First-principles data

GGA-PBEsol predicts that Ta3Mo4 intermetallic (R-3m) has a N(E) within ~0.2 eV of EF of 0.472 states/eV per atom, an arithmetic mean of the Voigt and Reuss shear moduli of 107.4 GPa, a VRH-averaged elastic modulus E of 282.0 GPa, an elastic stiffness coefficient c11 of 391.2 GPa, an elastic stiffness coefficient c12 of 175.9 GPa and an elastic stiffness coefficient c13 of 194.7 GPa. HSE12s predicts that the (11-20) face of SrMgPd4Sn2 intermetallic (R-3m) (9.0 Å film) (remark: doubtful) has a N(E) within ~0.2 eV of EF of 0.366 states/eV per atom. rev-vdW-DF2 predicts that the (11-20) face of hafnium palladium phosphide Hf2PdP2 (P6_3/mmc) (7.8 Å film) has a N(E) within ~0.2 eV of EF of 0.389 states/eV per atom. GGA-PBEsol gives the (001) face of Mo5Al3 intermetallic (I4/mcm) (8.8 Å film) a N(E) within ~0.2 eV of EF of 0.724 states/eV per atom. AM05 gives the (001) face of potassium nickel chloride K2NiCl4 (I4/mmm) (15.0 Å film) a N(E) within ~0.2 eV of EF of 0.298 states/eV per atom, a spin polarization near EF of 16.18 % and a maximum site-projected spin moment of 0.230 μB. r2SCAN+D3(BJ) predicts that the (10-10) 211 MAX phase Hf2AlC surface (8.4 Å film) has a N(E) within ~0.2 eV of EF of 0.486 states/eV per atom. r²SCAN gives the (10-11) face of scandium silver carbide Sc2Ag2C (R-3m) (11.2 Å film) a N(E) within ~0.2 eV of EF of 0.492 states/eV per atom. r²SCAN gives a (010) slab of scandium hafnium carbide ScHf5C6 (about 10 Å thick ({110} on the underlying cubic axes)) a N(E) within ~0.2 eV of EF of 0.346 states/eV per atom. r2SCAN+SOC gives the (010) face of Sc6PtCu5 intermetallic (Cmmm) (13.6 Å film) a N(E) within ~0.2 eV of EF of 0.737 states/eV per atom. r²SCAN gives a (0001) slab of CaAu3Zn3 intermetallic (about 10 Å thick (on the ordered crystal's own axes)) a N(E) within ~0.2 eV of EF of 0.332 states/eV per atom. r²SCAN predicts that the (100) face of barium platinum silicide BaPt4Si4 (I4/m) (16.9 Å film) (remark: doubtful) has a N(E) within ~0.2 eV of EF of 0.270 states/eV per atom. HSE gives a (010) slab of gadolinium silicide GdSi (about 8 Å thick) a N(E) within ~0.2 eV of EF of 0.283 states/eV per atom, a spin polarization near EF of 61.90 % and a maximum site-projected spin moment of 7.312 μB. WC gives the (100) face of titanium vanadium carbide TiVC (I-4m2) (6.2 Å film) a N(E) within ~0.2 eV of EF of 0.795 states/eV per atom. optB86b-vdW gives Sc2RhZn intermetallic (Fm-3m) a N(E) within ~0.2 eV of EF of 0.625 states/eV per atom and a mean magnitude of the group velocity on the Fermi surface of 5.284 10⁵ m/s. TM gives the (100) face of LaPtAuAl5 intermetallic (Imm2) (8.3 Å film) (remark: doubtful) a N(E) within ~0.2 eV of EF of 0.423 states/eV per atom. r²SCAN gives the zirconium germanide ZrGe (Cmcm) a N(E) within ~0.2 eV of EF of 0.335 states/eV per atom and a mean magnitude of the group velocity on the Fermi surface of 4.075 10⁵ m/s. HSE gives the (110) full-Heusler YPd2Sn surface (4.7 Å film) (remark: doubtful) a N(E) within ~0.2 eV of EF of 0.408 states/eV per atom. HSE03 gives the (110) face of PdNi2Al3 intermetallic (P4/mmm) (8.2 Å film) (remark: doubtful) a N(E) within ~0.2 eV of EF of 0.346 states/eV per atom. HSE predicts that MgRh2In intermetallic (Fm-3m) has a N(E) within ~0.2 eV of EF of 0.263 states/eV per atom and a mean magnitude of the group velocity on the Fermi surface of 8.996 10⁵ m/s. r2SCAN+rVV10 predicts that the (001) surface of Pt4Ag (C2/m) (12.0 Å film) has a N(E) within ~0.2 eV of EF of 1.376 states/eV per atom. r²SCAN predicts that YScIrNi intermetallic (F-43m) has a N(E) within ~0.2 eV of EF of 0.527 states/eV per atom and a mean magnitude of the group velocity on the Fermi surface of 6.013 10⁵ m/s. HSE predicts that a (101) slab of iron cobalt nitride Fe6Co2N (about 8 Å thick (on the ordered crystal's own axes), with Cu for the outermost Co) has a N(E) within ~0.2 eV of EF of 0.219 states/eV per atom, a spin polarization near EF of -1.14 % and a maximum site-projected spin moment of 3.110 μB. MVS gives the (0001) surface of VPd3 (P63/mmc) (4.4 Å film) a N(E) within ~0.2 eV of EF of 0.970 states/eV per atom, a spin polarization near EF of 65.68 % and a maximum site-projected spin moment of 1.968 μB. HSE predicts that the (110) face of ZrV4Ru5 intermetallic (P4/mmm) (8.4 Å film) has a N(E) within ~0.2 eV of EF of 0.481 states/eV per atom.